| compound | space group | system | method | remark | result |
|---|---|---|---|---|---|
| V8O15 | P-1 | - | DFT (r2SCAN) | - | net magnetic moment μ 0.43 μB per atom |
| full-Heusler ZrCo2Ga | - | ε_biax = +2% in the (001) plane | DFT (LDA) | doubtful | E_strained − E_unstrained 6.333 meV per atom; average in-plane stress (tensile positive) 3.311 GPa |
| RuVO3 | R-3, rhombohedral | - | DFT (r2SCAN) | doubtful: it includes the strain energy of another functional's geometry | formation enthalpy -1.81 eV per atom |
| SiGe7 | P-4m2, tetragonal | uniaxial ε_[001] = +3%, ε⊥ = 0 | DFT (r2SCAN) | - | E_strained − E_unstrained 7.610 meV per atom; tension-positive uniaxial stress 3.932 GPa |
| C4H12Br4CuN2 | C2/c, monoclinic | pressure: 6 GPa | r2SCAN+D4 | - | net magnetic moment μ 0.04 μB per atom |
| Cs2LaYO4 | P2/m | - | SevenNet-0+D3(BJ) (machine-learned potential) | - | modulus of rigidity (Hill average) 34.44 GPa; E_Hill 89.58 GPa; ν_VRH 0.300; polycrystalline longitudinal sound velocity 4.528 km/s; shear sound speed (polycrystalline) 2.419 km/s; ΘD (elastic) 298.0 K |
| LaCrC2 | Amm2, orthorhombic | pressure: 8 GPa | PET-OMat-S (machine-learned potential) | - | volume 13.6 Å3/atom |
| TmIn3 | Pm-3m, cubic | - | SevenNet-l3i5 (machine-learned potential) | - | formation enthalpy -0.38 eV per atom |
| Nb2Co2In | P4/mbm, tetragonal | +3% axial strain in the [100] direction | DFT (r2SCAN) | - | volume 15.3 Å3/atom |
| Al2SeS | Cm, monoclinic | - | PET-OMat-S+D3(BJ) (machine-learned potential) | - | wavenumber of the lowest-lying optical phonon at the Brillouin zone centre (negative if imaginary) 134.8 1/cm |
| C26H34N4 | P-1, triclinic | pressure: 1 GPa | SCC-DFTB+LJ (tight binding) | doubtful | electron band mass 6.75 mₑ |
| NiMoSb2 | P63/mmc, hexagonal | - | SCAN | doubtful: it includes the strain energy of another functional's geometry | formation enthalpy -0.02 eV per atom |
| TiAg5 | Cmmm, orthorhombic | - | DFT (r2SCAN) | - | formation enthalpy 0.10 eV per atom |
| ZrTi3B2 | P1, triclinic | 46% unlike-species pairs, P1 ordering | DFT (r2SCAN) | - | crystallographic density Dx 5.059 g cm⁻³; average nearest-neighbor distance ⟨dNN⟩ 2.192 Å; lattice constant a 5.605 Å; lattice constant b 5.609 Å; unit-cell edge length c 6.114 Å |
| CaBeSbH | P3m1, trigonal | - | DFT-PBEsol | - | static relative permittivity 16.1 |
| MgB2Se4 | I4/m, tetragonal | - | hybrid DFT (HSE06) | - | computed bandgap 2.20 eV |